Simulation summary

HfRu2Ga (P4/mmm) by GGA-PBEsol → volume 14.9 Å³ per atom
CaMg2Ag2 (I4/mmm) by DFT-LDA → density of states within about 0.2 eV of the Fermi level 0.499 states/eV per atom
BaBiO2Br (I4mm), on the lattice of BaBiO2I by TASK → calculated smallest direct gap 3.282 eV
ZrGeO4 (C2/m) by HSE06+BSE → binding energy of the lowest direct exciton 0.679 eV, refractive index at 589 nm with excitons 2.028
Ti2GeO6 (P-31m) by DFT-LDA → calculated band gap 1.18 eV
MgHg3Se2Te2 (Cmm2) by HSE (remark: doubtful: it includes the strain energy of another functional's geometry) → formation energy -0.51 eV per atom
B2 AuMg (Pm-3m) by HSE → density of states within about 0.2 eV of the Fermi level 0.247 states/eV per atom, mean Fermi velocity 15.40 10⁵ m/s
RuAl3 (P-3m1) by HSE (remark: doubtful) → mean Fermi velocity 7.322 10⁵ m/s
Hg4ZnS4Se (R3m) by HISS → calculated band gap 1.09 eV
ZnPb3S2Se2 (Pmm2) by r²SCAN (remark: doubtful) → mean electron effective mass 0.25 electron masses
Hf2RuRh (Fm-3m) by DFT-LDA → formation energy -0.79 eV per atom
Sn2Si2Ge3C (Cmm2) by r²SCAN → density of states within about 0.4 eV of the Fermi level 0.132 states/eV per atom, highest zone-centre vibration of the computed cell 541.9 cm⁻¹
MgHgTe2 (Cm) by DFT-LDA → volume 32.3 Å³ per atom
SnPtS4 (P3m1), 2/2 superlattice by r2SCAN+D3(BJ) → mean lattice thermal conductivity at 300 K 36.12 W/(m K), lattice thermal conductivity across the c axis at 300 K 53.64 W/(m K), lattice thermal conductivity along the c axis at 300 K 1.081 W/(m K), mean lattice thermal conductivity at 300 K with a single isotope of each element 37.49 W/(m K)
GeO2 (Pbca), constrained to the TiO2 lattice by HSE → calculated band gap 2.82 eV [observed: unstrained GeO2 (rutile, P42/mnm): band gap = 4.68 eV]
1T-SnSe2 (P-3m1) by SCAN0 → calculated band gap 2.23 eV [observed: band gap = 1.0 eV (n-type)]